Computed values

Q: What does transition-state theory with Eckart tunneling on PBE0-D3(BJ)//ωB97X-D3(BJ) give for the gas-phase formation of TiH(CH3)Cl2 and SiCl(CH3)3 from Ti(CH3)Cl3 and SiH(CH3)3 via ligand exchange (remark: not checked against measurements)?
A: The log10 of the bimolecular rate constant in cm³/(molecule·s) at 100 °C (high-pressure limit) is -28.0, the log10 of the bimolecular rate constant in cm³/(molecule·s) at 200 °C (high-pressure limit) is -25.3, the log10 of the bimolecular rate constant in cm³/(molecule·s) at 300 °C (high-pressure limit) is -23.6 and the log10 of the bimolecular rate constant in cm³/(molecule·s) at 400 °C (high-pressure limit) is -22.3.

Q: What does transition-state theory with Eckart tunneling on ωB97M-V//ωB97X-D3(BJ) give for the gas-phase reaction W(CH3)5(OH) + H2O → W(CH3)4(OH)2 + CH4 (remark: this method missed its lab check on rates)?
A: The log10 of the bimolecular rate constant in cm³/(molecule·s) at 100 °C (high-pressure limit) is -20.7, the log10 of the bimolecular rate constant in cm³/(molecule·s) at 200 °C (high-pressure limit) is -19.5, the log10 of the bimolecular rate constant in cm³/(molecule·s) at 300 °C (high-pressure limit) is -18.7 and the log10 of the bimolecular rate constant in cm³/(molecule·s) at 400 °C (high-pressure limit) is -18.1.

Q: What does transition-state theory with Eckart tunneling on PBE0-D3(BJ)//ωB97X-D3(BJ) give for the gas-phase reaction Ru(C2H5)Cp(CO)2 + Si(CH3)(OSiH3)3 → Ru(C2H5)(CH3)(CO)2 + Si(OSiH3)3(cyclo[CHCHCHCHCH]) (second reactant: a molecular model of a methyl; surface modeled: a low-k organosilicate) (remark: not checked against measurements; another of the model's groups binds in the highest saddle, which may lie too low; part of the path wasn't followed, so the barrier may be higher)?
A: The log10 of the bimolecular rate constant in cm³/(molecule·s) at 100 °C (high-pressure limit) is -53.9, the log10 of the bimolecular rate constant in cm³/(molecule·s) at 200 °C (high-pressure limit) is -46.2, the log10 of the bimolecular rate constant in cm³/(molecule·s) at 300 °C (high-pressure limit) is -41.1 and the log10 of the bimolecular rate constant in cm³/(molecule·s) at 400 °C (high-pressure limit) is -37.5.

Q: What does transition-state theory with Eckart tunneling on CCSD(T)//ωB97X-D3(BJ) give for the gas-phase abstraction SiH2I2 + SiCl3 → SiH2I + SiCl3I (remark: this method's rates of abstraction were about tenfold off measurements; its basis overbinds saddles with such heavy atoms, so the barrier is probably too low)?
A: The log10 of the bimolecular rate constant in cm³/(molecule·s) at 100 °C (high-pressure limit) is -16.1, the log10 of the bimolecular rate constant in cm³/(molecule·s) at 200 °C (high-pressure limit) is -15.7, the log10 of the bimolecular rate constant in cm³/(molecule·s) at 300 °C (high-pressure limit) is -15.5 and the log10 of the bimolecular rate constant in cm³/(molecule·s) at 400 °C (high-pressure limit) is -15.3.

Q: What does transition-state theory with Eckart tunneling on ωB97M-V//ωB97X-D3(BJ) give for the gas-phase protolysis MoHCp(CO)3 + HCOOH → Mo(HCOO)Cp(CO)3 + H2 (remark: this method missed its lab check on rates)?
A: The log10 of the bimolecular rate constant in cm³/(molecule·s) at 100 °C (high-pressure limit) is -37.9, the log10 of the bimolecular rate constant in cm³/(molecule·s) at 200 °C (high-pressure limit) is -32.9, the log10 of the bimolecular rate constant in cm³/(molecule·s) at 300 °C (high-pressure limit) is -29.6 and the log10 of the bimolecular rate constant in cm³/(molecule·s) at 400 °C (high-pressure limit) is -27.3.

Q: What does transition-state theory with Eckart tunneling on PBE0-D3(BJ)//ωB97X-D3(BJ) give for the gas-phase formation of InClF2 and SiCl3F from InF3 and SiCl4 via ligand exchange (remark: not checked against measurements; part of the path wasn't followed, so the barrier may be higher; overstated, as the saddle lies below the reactants)?
A: The log10 of the bimolecular rate constant in cm³/(molecule·s) at 100 °C (high-pressure limit) is -11.6, the log10 of the bimolecular rate constant in cm³/(molecule·s) at 200 °C (high-pressure limit) is -12.2, the log10 of the bimolecular rate constant in cm³/(molecule·s) at 300 °C (high-pressure limit) is -12.6 and the log10 of the bimolecular rate constant in cm³/(molecule·s) at 400 °C (high-pressure limit) is -12.8.

Q: What does transition-state theory with Eckart tunneling on r²SCAN-D4//ωB97X-D3(BJ) give for the oxo-transfer reaction Ir(CH2CHCH2)(CO)3 + N2O → IrO(CH2CHCH2)(CO)3 + N2 in the gas phase (remark: the same calculation in ωB97M-V missed its lab check on rates; the pair may be trapped as a complex; a far lower saddle may exist)?
A: The log10 of the bimolecular rate constant in cm³/(molecule·s) at 100 °C (high-pressure limit) is -37.5, the log10 of the bimolecular rate constant in cm³/(molecule·s) at 200 °C (high-pressure limit) is -32.3, the log10 of the bimolecular rate constant in cm³/(molecule·s) at 300 °C (high-pressure limit) is -28.8 and the log10 of the bimolecular rate constant in cm³/(molecule·s) at 400 °C (high-pressure limit) is -26.4.

Task: estimate the transition-state theory with Eckart tunneling on PW6B95-D3(BJ)//ωB97X-D3(BJ) result for the gas-phase abstraction Ir(EtCp)(CO)2 + H → Ir(cyclo[C(CH2CH2)CHCHCHCH])(CO)2 + H2 (remark: not checked against measurements).
Answer: log10 of the bimolecular rate constant in cm³/(molecule·s) at 100 °C (high-pressure limit) -15.1, log10 of the bimolecular rate constant in cm³/(molecule·s) at 200 °C (high-pressure limit) -14.2, log10 of the bimolecular rate constant in cm³/(molecule·s) at 300 °C (high-pressure limit) -13.6 and log10 of the bimolecular rate constant in cm³/(molecule·s) at 400 °C (high-pressure limit) -13.2

Q: What does transition-state theory with Eckart tunneling on ωB97M-V//ωB97X-D3(BJ) give for the gas-phase protolysis Pt(CH3)Cl(CO)2 + HCl → PtCl2(CO)2 + CH4 (remark: this method missed its lab check on rates)?
A: The log10 of the bimolecular rate constant in cm³/(molecule·s) at 100 °C (high-pressure limit) is -31.6, the log10 of the bimolecular rate constant in cm³/(molecule·s) at 200 °C (high-pressure limit) is -27.7, the log10 of the bimolecular rate constant in cm³/(molecule·s) at 300 °C (high-pressure limit) is -25.1 and the log10 of the bimolecular rate constant in cm³/(molecule·s) at 400 °C (high-pressure limit) is -23.3.

Q: What does transition-state theory with Eckart tunneling on PW6B95-D3(BJ)//ωB97X-D3(BJ) give for the gas-phase formation of IrH(CO)3 and SiCl(CH3)3 from IrCl(CO)3 and SiH(CH3)3 via ligand exchange (remark: not checked against measurements)?
A: The log10 of the bimolecular rate constant in cm³/(molecule·s) at 100 °C (high-pressure limit) is -21.3, the log10 of the bimolecular rate constant in cm³/(molecule·s) at 200 °C (high-pressure limit) is -20.2, the log10 of the bimolecular rate constant in cm³/(molecule·s) at 300 °C (high-pressure limit) is -19.4 and the log10 of the bimolecular rate constant in cm³/(molecule·s) at 400 °C (high-pressure limit) is -18.8.

Q: What does transition-state theory with Eckart tunneling on r²SCAN-D4//ωB97X-D3(BJ) give for the gas-phase reaction Rh(CH2CHCH2)3 + CH3SH → Rh(CH2CHCH2)2(CH3S) + CH3CHCH2 (remark: the same calculation in ωB97M-V missed its lab check on rates)?
A: The log10 of the bimolecular rate constant in cm³/(molecule·s) at 100 °C (high-pressure limit) is -15.5, the log10 of the bimolecular rate constant in cm³/(molecule·s) at 200 °C (high-pressure limit) is -15.4, the log10 of the bimolecular rate constant in cm³/(molecule·s) at 300 °C (high-pressure limit) is -15.4 and the log10 of the bimolecular rate constant in cm³/(molecule·s) at 400 °C (high-pressure limit) is -15.3.

Q: What does transition-state theory with Eckart tunneling on PBE0-D3(BJ)//ωB97X-D3(BJ) give for the gas-phase oxidative addition Pt(acac)2 + CH3CH2I → Pt(C2H5)(acac)2I (acac: acetylacetonate) (remark: the same calculation in ωB97M-V missed its lab check on rates; may be far slower at low pressure; backside and radical paths weren't searched)?
A: The log10 of the bimolecular rate constant in cm³/(molecule·s) at 100 °C (high-pressure limit) is -38.5, the log10 of the bimolecular rate constant in cm³/(molecule·s) at 200 °C (high-pressure limit) is -33.4, the log10 of the bimolecular rate constant in cm³/(molecule·s) at 300 °C (high-pressure limit) is -30.0 and the log10 of the bimolecular rate constant in cm³/(molecule·s) at 400 °C (high-pressure limit) is -27.7.

Q: What does transition-state theory with Eckart tunneling on PW6B95-D3(BJ)//ωB97X-D3(BJ) give for the gas-phase abstraction pathway from MoO2Cl2 + GeH3 to MoO2Cl + GeH3Cl (remark: not checked against measurements; part of the path wasn't followed, so the barrier may be higher; overstated, as the saddle lies below the reactants)?
A: The log10 of the bimolecular rate constant in cm³/(molecule·s) at 100 °C (high-pressure limit) is -11.5, the log10 of the bimolecular rate constant in cm³/(molecule·s) at 200 °C (high-pressure limit) is -12.0, the log10 of the bimolecular rate constant in cm³/(molecule·s) at 300 °C (high-pressure limit) is -12.3 and the log10 of the bimolecular rate constant in cm³/(molecule·s) at 400 °C (high-pressure limit) is -12.5.

Q: What does transition-state theory with Eckart tunneling on r²SCAN-D4//ωB97X-D3(BJ) give for the gas-phase reaction AlH(CH3)2 + CH3SH → Al(CH3S)(CH3)2 + H2 (remark: the same calculation in ωB97M-V missed its lab check on rates; overstated, as the saddle lies below the reactants)?
A: The log10 of the bimolecular rate constant in cm³/(molecule·s) at 100 °C (high-pressure limit) is -10.5, the log10 of the bimolecular rate constant in cm³/(molecule·s) at 200 °C (high-pressure limit) is -11.3, the log10 of the bimolecular rate constant in cm³/(molecule·s) at 300 °C (high-pressure limit) is -11.8 and the log10 of the bimolecular rate constant in cm³/(molecule·s) at 400 °C (high-pressure limit) is -12.1.

Q: What does transition-state theory with Eckart tunneling on PBE0-D3(BJ)//ωB97X-D3(BJ) give for the gas-phase protolysis YCp3 + HCOOH → Y(HCOO)Cp2 + CpH (remark: the same calculation in ωB97M-V missed its lab check on rates; overstated, as the saddle lies below the reactants)?
A: The log10 of the bimolecular rate constant in cm³/(molecule·s) at 100 °C (high-pressure limit) is -10.5, the log10 of the bimolecular rate constant in cm³/(molecule·s) at 200 °C (high-pressure limit) is -11.3, the log10 of the bimolecular rate constant in cm³/(molecule·s) at 300 °C (high-pressure limit) is -11.8 and the log10 of the bimolecular rate constant in cm³/(molecule·s) at 400 °C (high-pressure limit) is -12.1.

Task: estimate the transition-state theory with Eckart tunneling on PW6B95-D3(BJ)//ωB97X-D3(BJ) result for the gas-phase reaction GeClF3 + HF → GeF4 + HCl (remark: the same calculation in ωB97M-V missed its lab check on rates).
Answer: log10 of the bimolecular rate constant in cm³/(molecule·s) at 100 °C (high-pressure limit) -26.3, log10 of the bimolecular rate constant in cm³/(molecule·s) at 200 °C (high-pressure limit) -23.5, log10 of the bimolecular rate constant in cm³/(molecule·s) at 300 °C (high-pressure limit) -21.7 and log10 of the bimolecular rate constant in cm³/(molecule·s) at 400 °C (high-pressure limit) -20.4

Task: estimate the transition-state theory with Eckart tunneling on PBE0-D3(BJ)//ωB97X-D3(BJ) result for the gas-phase protolysis Mo(CH3O)Cl4 + CH3OH → Mo(CH3O)2Cl3 + HCl (remark: the same calculation in ωB97M-V missed its lab check on rates; overstated, as the saddle lies below the reactants).
Answer: log10 of the bimolecular rate constant in cm³/(molecule·s) at 100 °C (high-pressure limit) -13.5, log10 of the bimolecular rate constant in cm³/(molecule·s) at 200 °C (high-pressure limit) -13.8, log10 of the bimolecular rate constant in cm³/(molecule·s) at 300 °C (high-pressure limit) -14.0 and log10 of the bimolecular rate constant in cm³/(molecule·s) at 400 °C (high-pressure limit) -14.1

Task: estimate the transition-state theory with Eckart tunneling on PW6B95-D3(BJ)//ωB97X-D3(BJ) result for the gas-phase formation of SiCl(CH3)3 and Al(CH3)2Cl from SiCl2(CH3)2 and Al(CH3)3 via ligand exchange (remark: not checked against measurements).
Answer: log10 of the bimolecular rate constant in cm³/(molecule·s) at 100 °C (high-pressure limit) -27.3, log10 of the bimolecular rate constant in cm³/(molecule·s) at 200 °C (high-pressure limit) -24.8, log10 of the bimolecular rate constant in cm³/(molecule·s) at 300 °C (high-pressure limit) -23.2 and log10 of the bimolecular rate constant in cm³/(molecule·s) at 400 °C (high-pressure limit) -22.0

Q: What does transition-state theory with Eckart tunneling on ωB97M-V//ωB97X-D3(BJ) give for the gas-phase ligand exchange Ir(acac)(CO)2 + GeH4 → IrH(CO)2 + GeH3OC(CH3)(CHC(CH3)(O)) (acac: acetylacetonate) (remark: not checked against measurements)?
A: The log10 of the bimolecular rate constant in cm³/(molecule·s) at 100 °C (high-pressure limit) is -34.4, the log10 of the bimolecular rate constant in cm³/(molecule·s) at 200 °C (high-pressure limit) is -28.5, the log10 of the bimolecular rate constant in cm³/(molecule·s) at 300 °C (high-pressure limit) is -25.5 and the log10 of the bimolecular rate constant in cm³/(molecule·s) at 400 °C (high-pressure limit) is -23.6.

Task: estimate the transition-state theory with Eckart tunneling on r²SCAN-D4//ωB97X-D3(BJ) result for the gas-phase abstraction Co(Me-amd)2 + CH3 → Co(CH3NC(CH2)NCH3)(Me-amd) + CH4 (Me-amd: N,N'-dimethylacetamidinate) (remark: not checked against measurements).
Answer: log10 of the bimolecular rate constant in cm³/(molecule·s) at 100 °C (high-pressure limit) -16.2, log10 of the bimolecular rate constant in cm³/(molecule·s) at 200 °C (high-pressure limit) -15.6, log10 of the bimolecular rate constant in cm³/(molecule·s) at 300 °C (high-pressure limit) -15.1 and log10 of the bimolecular rate constant in cm³/(molecule·s) at 400 °C (high-pressure limit) -14.8

Task: estimate the transition-state theory with Eckart tunneling on ωB97M-V//ωB97X-D3(BJ) result for the oxidative addition Rh(CH2CHCH2)(CO)(g) + CH3OH(g) → RhH(CH2CHCH2)(CH3O)(CO)(g) (remark: this method missed its lab check on rates; may be far slower at low pressure).
Answer: log10 of the bimolecular rate constant in cm³/(molecule·s) at 100 °C (high-pressure limit) -21.5, log10 of the bimolecular rate constant in cm³/(molecule·s) at 200 °C (high-pressure limit) -20.0, log10 of the bimolecular rate constant in cm³/(molecule·s) at 300 °C (high-pressure limit) -19.1 and log10 of the bimolecular rate constant in cm³/(molecule·s) at 400 °C (high-pressure limit) -18.4

Task: estimate the transition-state theory with Eckart tunneling on PW6B95-D3(BJ)//ωB97X-D3(BJ) result for the gas-phase reaction of InCl3 with CH3C(O)OH to form In(CH3C(O)O)Cl2 by proton transfer and HCl elimination (remark: the same calculation in ωB97M-V missed its lab check on rates; overstated, as the saddle lies below the reactants).
Answer: log10 of the bimolecular rate constant in cm³/(molecule·s) at 100 °C (high-pressure limit) -14.1, log10 of the bimolecular rate constant in cm³/(molecule·s) at 200 °C (high-pressure limit) -14.2, log10 of the bimolecular rate constant in cm³/(molecule·s) at 300 °C (high-pressure limit) -14.2 and log10 of the bimolecular rate constant in cm³/(molecule·s) at 400 °C (high-pressure limit) -14.2

Task: estimate the transition-state theory with Eckart tunneling on r²SCAN-D4//ωB97X-D3(BJ) result for the gas-phase protolysis Ti(CH3CH(CH3)O)4 + CH3OH → Ti(CH3CH(CH3)O)3(CH3O) + CH3CH(CH3)OH (remark: the same calculation in ωB97M-V missed its lab check on rates).
Answer: log10 of the bimolecular rate constant in cm³/(molecule·s) at 100 °C (high-pressure limit) -14.8, log10 of the bimolecular rate constant in cm³/(molecule·s) at 200 °C (high-pressure limit) -14.9, log10 of the bimolecular rate constant in cm³/(molecule·s) at 300 °C (high-pressure limit) -14.9 and log10 of the bimolecular rate constant in cm³/(molecule·s) at 400 °C (high-pressure limit) -14.9

Q: What does transition-state theory with Eckart tunneling on ωB97M-V//ωB97X-D3(BJ) give for the gas-phase addition MoOCl3 + BCl3 → Mo(BCl2O)Cl4 (remark: not checked against measurements; may be far slower at low pressure)?
A: The log10 of the bimolecular rate constant in cm³/(molecule·s) at 100 °C (high-pressure limit) is -16.3, the log10 of the bimolecular rate constant in cm³/(molecule·s) at 200 °C (high-pressure limit) is -16.2, the log10 of the bimolecular rate constant in cm³/(molecule·s) at 300 °C (high-pressure limit) is -16.0 and the log10 of the bimolecular rate constant in cm³/(molecule·s) at 400 °C (high-pressure limit) is -15.9.